Computed values

Crystal; Space group; Case; Method; Result
cubic ruthenium monoaluminide; Pm-3m, #221; atomic oxygen adsorbed on the (110) surface, unreconstructed, with the step along [1-11], on the vicinal (5 4 -1) surface with terraces 10.9 Å wide, one O per 10.3 Å of step, with O at the step, bonded to 1 Al of the step's edge, 1 Ru of the step's edge and 1 Ru of the step's foot; DFT-PBEsol; "height h above the ideal (unrelaxed) step edge 0.18 Å; lateral distance from the unrelaxed step edge (positive towards the lower terrace) 1.13 Å; closest O-Al contact 1.79 Å"
hexagonal elemental ruthenium; P63/mmc, #194; atomic bromine adsorbed on the (0001) surface, unreconstructed vicinal (01-19) surface with alternating A and B steps, mean terrace width 10.5 Å, Br in an fcc site at the close-packed B step (triangular microfacet), bound to 2 step-edge and 1 terrace Ru atoms, one Br per 8.1 Å of step length; DFT-PBEsol; "height h above the ideal (unrelaxed) step edge 1.93 Å; lateral distance from the unrelaxed step edge (positive towards the lower terrace) -0.72 Å; closest Br-Ru contact 2.55 Å"
cubic nickel monoaluminide; Pm-3m, #221; atomic carbon adsorbed on the (110) surface, (5 4 -1) vicinal, unreconstructed, [1-11] step direction, terrace width 10.5 Å, 1 C/9.9 Å of step, C at step with 1 Ni(foot) + 1 Ni(terrace) + 1 Al(terrace) + 1 Al(foot) neighbours; DFT-PBEsol; "height h above the ideal (unrelaxed) step edge -1.51 Å; lateral distance from the unrelaxed step edge (positive towards the lower terrace) 2.41 Å; closest C-Ni contact 1.80 Å"
cubic cobalt metal; Fm-3m, #225; atomic chlorine adsorbed on the (111) surface, Cl in an hcp site at the close-packed B-type step (triangular microfacet) of unreconstructed vicinal (332), coordinated to 1 step-edge Co and 2 terrace Co, terrace width 11.3 Å, one Cl per 7.3 Å of step; DFT-PBEsol; "height h above the ideal (unrelaxed) step edge 1.76 Å; lateral distance from the unrelaxed step edge (positive towards the lower terrace) -1.28 Å; closest Cl-Co contact 2.26 Å"
cubic wolfram; Im-3m, #229; atomic oxygen adsorbed on the (110) surface, O adsorbed at the step and coordinated to 2 W in the edge row and 1 W in the terrace, on unreconstructed stepped (5 4 -1) with 11.6 Å terraces and steps parallel to [1-11], one O every 8.2 Å along the step; DFT-PBEsol; "height h above the ideal (unrelaxed) step edge 1.10 Å; lateral distance from the unrelaxed step edge (positive towards the lower terrace) -0.83 Å; closest O-W contact 2.02 Å"